Computed values

Ga₂Cu₄Zr₃ in C2/m, monoclinic
functional: r²SCAN
mean atoms-in-molecules (AIM) charge on Zr: 1.52 e
mean atoms-in-molecules (AIM) charge on Cu: -0.77 e
mean atoms-in-molecules (AIM) charge on Ga: -0.74 e

Rh4SbAs3 in Pm
functional: r²SCAN
mean atoms-in-molecules (AIM) charge on Rh: -0.19 e
mean atoms-in-molecules (AIM) charge on Sb: 0.56 e
mean atoms-in-molecules (AIM) charge on As: 0.07 e

AgYSi₂ in Cmcm, orthorhombic
functional: r²SCAN
mean atoms-in-molecules (AIM) charge on Y: 1.66 e
mean atoms-in-molecules (AIM) charge on Ag: -0.33 e
mean atoms-in-molecules (AIM) charge on Si: -0.66 e

Ti₃Te₄Se₂ in P3m1, trigonal
functional: r2SCAN+rVV10
mean atoms-in-molecules (AIM) charge on Ti: 1.55 e
mean atoms-in-molecules (AIM) charge on Te: -0.70 e
mean atoms-in-molecules (AIM) charge on Se: -0.93 e